Calculated properties

According to PBEsol ΔSCF on r²SCAN+rVV10 geometries, a surface O atom (bonded to 2 Hf, and to Si of the adsorbate; 0.6 Å below the adsorbate-free surface's top heavy atom) beside the adsorbed product of the step O-H* + SiMe3(NMe2) → O-SiMe3* + HNMe2 on monoclinic HfO<sub>2</sub>(-111) hydroxylated to 2.3 bridged and 2.3 terminal OH groups/nm² (surface concentration Γ = 0.76 nm⁻²) (remark: its lab check passed, but had no case like this; the product may have lower forms) has an O 1s binding energy (referenced to the vacuum level of the adsorbate-free surface, calibrated to one measured line) of 536.14 eV and a ΔBE(O 1s) vs. the substrate peak of 0.79 eV.
According to r²SCAN ΔSCF on r²SCAN+rVV10 geometries, a surface O atom (bonded to 3 Al; 3.8 Å below the adsorbate-free surface's top heavy atom) beside reacted ZnEt2 (split into C2H5Zn (on O) and C2H5 (on Al)) on amorphous Al<sub>2</sub>O<sub>3</sub> with a surface OH density of 7.2 nm⁻² (surface concentration Γ = 0.45 nm⁻²) (remark: its lab check passed, but had no case like this; one small patch, and a learned potential made the glass; the surface is metastable, as it has a lower form; other products may be lower) has an O 1s binding energy (referenced to the vacuum level of the adsorbate-free surface, calibrated to one measured line) of 535.76 eV, a ΔBE(O 1s) vs. the substrate peak of -0.27 eV, a ΔBE_initial(O 1s) vs. substrate peak of -0.28 eV and a ΔBE_final(O 1s) vs. substrate peak of 0.01 eV.
According to HSE06 ΔSCF on r²SCAN+rVV10 geometries, a surface O atom (bonded to Si, and to Zr of the adsorbate; 0.3 Å below the adsorbate-free surface's top heavy atom) beside the adsorbed product of the step O-Zr(NEtMe)3* + H2O → O-Zr(NEtMe)2(OH)* + HNEtMe (earlier: Zr(NEtMe)4 binds at O-H and loses NEtMe as HNEtMe) on α-cristobalite SiO<sub>2</sub>(101) slab with single (Q3) silanols at a coverage of 4.9 nm⁻² (surface concentration Γ = 0.61 nm⁻²) (remark: its lab check passed, but had no case like this; the product may have lower forms) has an O 1s binding energy (referenced to the vacuum level of the adsorbate-free surface, calibrated to one measured line) of 536.23 eV and a ΔBE(O 1s) vs. the substrate peak of -1.72 eV.